DFT results

AlN, W dopant on an Al site, charge +2, spin 1/2, about Cs symmetry, nucleus: N with 1 W at 1.94 Å and 3 Al at 1.94 to 1.95 Å, 1.94 Å from the atom with the most spin by hybrid DFT (HSE06) → smallest-magnitude principal value of the ¹⁴N hyperfine tensor -5.02 MHz, ¹⁴N principal hyperfine coupling constant (middle by magnitude) -5.09 MHz, A(¹⁴N) principal value (largest in magnitude) 5.63 MHz, part of the ¹⁴N hyperfine constant a_iso due to core-electron spin polarization -2.15 MHz
diamond-cubic Ge (Fd-3m), interstitial Ti, at the measured lattice, charge +2, spin 1, about C3v symmetry, nucleus: Ge with 4 Ge at 2.45 to 2.57 Å and 1 Ti at 2.83 Å, 2.83 Å from the atom with the most spin, mean of 3 alike by hybrid DFT (HSE06) (remark: the isotropic part lacks core polarization) → smallest-magnitude principal value of the ⁷³Ge hyperfine tensor 0.83 MHz, principal HFCC A(⁷³Ge), intermediate in magnitude 2.46 MHz, principal component of A(⁷³Ge) with the largest absolute value 2.90 MHz
amorphous Al2O3 with a surface OH density of 7.2 nm⁻², Al atom (in C2H6Al; bonded to 2 C, and to 2 O of the surface) of the adsorbed product of the step O-H* + AlMe3 → O-AlMe2* + CH4, adsorbate coverage of 0.90 per nm² by HSE06 ΔSCF on r2SCAN+rVV10 geometries (remark: its lab check passed, but had no case like this; one small patch, and a learned potential made the glass; the surface is metastable, as it has a lower form; the product may have lower forms) → ΔBE(Al 2p3/2) vs. the substrate peak -0.60 eV
amorphous phase of In-Ga-Zn-O with 1:3:6 cation stoichiometry, O atom (bonded to 2 Ga and 2 Zn; to 2 Ga and 1 Zn without the defect; 3.83 Å from the defect) at an O vacancy (charge +2; the missing O was bonded to 1 In and 3 Zn; nearest metals Zn at 2.2 Å, Zn at 2.2 Å, Zn at 2.3 Å, In at 2.4 Å and Zn at 3.0 Å) by DFT (r2SCAN) (remark: such values missed their lab check; a learned potential made the glass; includes a lasting rearrangement of the glass) → C_Q(¹⁷O) 5.07 MHz, EFG asymmetry parameter η 0.47
RuH adsorbed on Al/Ru-terminated RuAl(110) by optB88-vdW//rev-vdW-DF2 (remark: the same calculation in rev-vdW-DF2 missed its lab check) → ΔE_f vs. Ru(s) and H2(g) 1.21 eV
aqueous [Zr(C6H8N3O2)(OH)3], distorted octahedral, singlet, ligand bound by 1 amine N, 1 carboxyl O and 1 ring N, protonated at ring N; ligand, in any protonation state: L-histidinate by B3LYP-D4/C-PCM with no outer waters → Zr–O(carboxyl) bond length 2.194 Å, Zr–N coordination bond length for the ligand's amine group 2.380 Å, Zr-N(ring) coordination bond length 2.395 Å, shortest zirconium–hydroxide bond length 1.997 Å, maximum Zr–OH bond distance 2.015 Å
the aqueous equilibrium [Pd(C3H4N2)(H2O)3]²⁺ + C3H4N2 ⇌ [Pd(C3H4N2)2(H2O)2]²⁺ + H2O, ligand, in any protonation state: pyrazole by r2SCAN-D4/SMD//B3LYP-D4 with no outer waters (remark: the same calculation in ωB97M-V/SMD missed its lab check; the method's mean absolute error on like measurements is 10.1 log units) → log10 of the complex formation constant at 25 °C 10.0
interstitial Ga near the interface of a-SiO2 on a-InGaZnO4 (interface model 2), 0.5 Å into the amorphous InGaZnO4 from interface 2, bonded to 5 O at charge +3, bonded to 1 In + 3 O at charge +1 by DFT (r2SCAN) (remark: one site in one model; shallow levels aren't counted; includes a wider rearrangement of the stack; the defect moves or rebonds away from this site; its depth differs with its charge) → only stable charge state within the gap of amorphous InGaZnO4 3 e
amorphous gallium zinc oxide with an atomic Ga:Zn ratio of 5:1, Ga atom (bonded to 4 O; 3.67 Å from the defect) at interstitial H (charge -1; as a hydroxyl; nearest metals Ga at 2.4 Å, Ga at 2.5 Å, Ga at 2.5 Å, Ga at 2.7 Å and Ga at 2.9 Å) by HSE06 on r2SCAN geometries (remark: such values missed their lab check; a learned potential made the glass; metals trap two of the electrons; includes a lasting rearrangement of the glass) → ⁷¹Ga quadrupole coupling C_Q (eQV_zz/h) 13.2 MHz
single Zn adatom at a close-packed step of Rh(100) by RPBE (remark: the same calculation in r2SCAN+rVV10 missed its lab check on metal adatoms) → adsorption energy at the step foot, relative to the free atom (negative = bound) -1.976 eV
transition state for gas-phase oxidative addition of H2S to RhH(CO)3 to give RhH2(SH)(CO)3, on the S = 0 spin surface by ωB97X-D3(BJ) → breaking S–H bond length 1.75 Å, S-H Mayer bond order (breaking bond) 0.37, distance between the Rh and S atoms of the bond being made 2.43 Å, Mayer bond order of the forming Rh-S bond 0.72, distance between the Rh and H atoms of the bond being made 1.63 Å, Mayer bond order of the forming Rh-H bond 0.56
gas-phase silylation reaction MoF5 + SiHCl3 → Mo(SiCl3)F4 + HF by transition-state theory with Eckart tunneling on r2SCAN-D4//ωB97X-D3(BJ) (ωB97X-V for some structures) (remark: not checked against measurements) → decadic logarithm of the reaction rate constant in cm³ per molecule per second at 100 °C in the high-pressure limit -33.5, decadic logarithm of the reaction rate constant in cm³ per molecule per second at 200 °C in the high-pressure limit -29.7, decadic logarithm of the reaction rate constant in cm³ per molecule per second at 300 °C in the high-pressure limit -27.1, decadic logarithm of the reaction rate constant in cm³ per molecule per second at 400 °C in the high-pressure limit -25.3